Computed values

A Bi_Ca center in ilmenite-type calcium tin oxide (1 in 8) was studied in r²SCAN, where its lattice parameter a equals 5.553 Å, its lattice constant c equals 15.29 Å, its mean dopant-site bond length (CN = 6) equals 2.411 Å and its lattice volume change on a per-atom basis equals 1.806 %.

Within r²SCAN, an Ir_Co center (site 3 of 3) in CoPd [P3m1, #156] (8.33% Ir) is found to have a lattice parameter a of 2.674 Å, a lattice constant c of 12.87 Å, a mean dopant-site bond length (CN = 12) of 2.630 Å and a lattice volume change on a per-atom basis of 1.208 %.

Within r²SCAN, an O_F center (site 1 of 3) in CaPdF5 [C2/c, #15] (10% O) is found to have a lattice parameter a of 8.738 Å, a length of lattice vector b of 6.613 Å and a lattice constant c of 7.366 Å.

Within r²SCAN, Na substituting for Hf in HfTiAsP [P-6m2] (1 in 8) is found to have a lattice parameter a of 3.650 Å, a lattice constant c of 12.24 Å, a mean dopant-site bond length (CN = 6) of 2.693 Å and a lattice volume change on a per-atom basis of 1.109 %.

Within r2SCAN+rVV10, Mo2STe3 [P-6m2, #187] is found to have a lattice parameter a of 3.442 Å and a lattice constant c of 27.52 Å.

Within PBEsol, Zn2Ga3Al3 [C2/m, #12] is found to have a lattice parameter a of 5.676 Å, a length of lattice vector b of 15.92 Å, a lattice constant c of 4.013 Å, a ρ of 5.432 g/cm^3, an average distance from each atom to its closest neighbor of 2.792 Å and an average distance between Al and its 12 nearest neighbours of 2.843 Å.

Within r²SCAN, Ag substituting for Ru in Ru3Pt [P63/mmc] (1 in 18) is found to have a lattice parameter a of 5.460 Å, a lattice constant c of 4.354 Å, a mean dopant-site bond length (CN = 12) of 2.749 Å and a lattice volume change on a per-atom basis of 1.017 %.

Pb substituting for Ga in Ta2GaC MAX phase [P63/mmc] (1 in 8) was studied in r²SCAN, where its lattice parameter a equals 3.122 Å, its lattice constant c equals 13.66 Å, its mean dopant-site bond length (CN = 12) equals 3.011 Å and its lattice volume change on a per-atom basis equals 1.788 %.

In the lab, SiC (F-43m) shows a = 4.36 Å (3C, 300 K). 3C-silicon carbide was studied in r²SCAN, where its lattice parameter a equals 4.356 Å.

Within r²SCAN, a Tl_In center in Ti5In2Bi [I4/mmm, #139] (1 in 8) is found to have a lattice parameter a of 4.215 Å, a lattice constant c of 16.93 Å, a mean dopant-site bond length (CN = 12) of 3.012 Å and a lattice volume change on a per-atom basis of 0.196 %.

Ta substituting for Sc (next to 3 C) in Sc8C3O [R-3m] (1 in 16) was studied in r²SCAN, where its lattice parameter a equals 6.553 Å, its lattice constant c equals 16.11 Å, its mean dopant-site bond length (CN = 3) equals 2.117 Å and its lattice volume change on a per-atom basis equals -1.986 %.

An In_Ti center (site 2 of 2) in ZnPbTi4N2 [P-6m2, #187] (1 in 16) was studied in r2SCAN+rVV10, where its lattice parameter a equals 3.094 Å, its lattice constant c equals 13.76 Å, its mean dopant-site bond length (CN = 3) equals 2.378 Å and its lattice volume change on a per-atom basis equals 2.609 %.